DFT results

| compound | space group | functional | result |
|---|---|---|---|
| SnSi$_{5}$N$_{8}$ | Pm, No. 6 | DFT (r2SCAN) | mean distance from Si to its 4 nearest neighbours 1.752 Å |
| HfZrSiO$_{6}$ | P1, No. 1 | DFT (PBEsol) | mean distance from Si to its 4 nearest neighbours 1.632 Å |
| Si$_{3}$Ge$_{3}$N$_{8}$ | Pm, No. 6 | DFT (PBEsol) | mean distance from Si to its 4 nearest neighbours 1.750 Å |
| Sn$_{6}$Ge$_{8}$Si$_{3}$C$_{3}$ | Pm, No. 6 | DFT (PBEsol) | mean distance from Si to its 4 nearest neighbours 2.521 Å; mean distance from C to its 4 nearest neighbours 2.227 Å |
| SnSi$_{3}$Ge$_{4}$ | Fmm2, No. 42 | DFT (r2SCAN) | mean distance from Si to its 4 nearest neighbours 2.426 Å |
| thortveitite-type Sc$_{2}$Si$_{2}$O$_{7}$ | - | DFT-LDA | mean distance from Si to its 4 nearest neighbours 1.628 Å |
| Sc$_{2}$SiGeO$_{7}$ | Cm, No. 8 | DFT (PBE) | mean distance from Si to its 4 nearest neighbours 1.649 Å; mean distance from Ge to its 4 nearest neighbours 1.764 Å |
| GeSi$_{2}$N$_{4}$ | Pm, No. 6 | DFT (PBEsol) | mean distance from Si to its 4 nearest neighbours 1.759 Å |
| Ge$_{3}$Sn$_{3}$Si$_{2}$ | Cm, No. 8 | DFT (PBEsol) | mean distance from Si to its 4 nearest neighbours 2.542 Å; mean distance from Sn to its 4 nearest neighbours 2.610 Å |